Calculated properties

Within DFT-r2SCAN, Bi₂AgSb (#47) is found to have an E_f of 0.18 eV/atom.
Mn6NiAl (Pm-3) was studied in PET-OMat-S (machine-learned potential), where its E_f equals -0.06 eV/atom.
Tl₄Hg₂SeO (#10) was studied in DFT-r2SCAN (remark: doubtful: it relaxed to a cell whose proportions differ from the given one's by over 8%), where its E_f equals -0.36 eV/atom.
SrGeS2 (P4/mmm) was studied in RPA@r2SCAN, where its E_f equals -1.26 eV/atom.
Within DFT (LDA), MgZnO2 (Pmmn) (remark: doubtful: it includes the strain energy of another functional's geometry) is found to have an E_f of -2.32 eV/atom.
Within DFT-HSE06, C2N2Te3 (Pnma) (remark: doubtful: it includes the strain energy of another functional's geometry) is found to have an E_f of 0.54 eV/atom.
Ru₂Sc (#227) was studied in DFT-PBEsol, where its E_f equals -0.31 eV/atom.
TaNbO4 (Pmn21) was studied in LAK (remark: doubtful: it includes the strain energy of another functional's geometry), where its E_f equals -2.88 eV/atom.
Within DFT-r2SCAN, Ni2RhAl3 (P3m1) is found to have an E_f of -0.33 eV/atom.
CuCs₅O₂Te (#123) was studied in DFT-r2SCAN, where its E_f equals -1.21 eV/atom.
Mg3VNi4 (R-3m) was studied in SevenNet-0 (machine-learned potential), where its E_f equals -0.13 eV/atom.
Within PET-OMat-S (machine-learned potential), Sn₂NbS₆ (#148) (remark: doubtful: it includes the strain energy of another functional's geometry) is found to have an E_f of -0.52 eV/atom.